Calculated properties

* Cl diffusion in bulk W: r2SCAN (remark: this method missed its lab check) migration barrier of the pair of substitutional Cl and a vacancy on W sites 2.94 eV, migration barrier of the Cl interstitial or interstitialcy 0.11 eV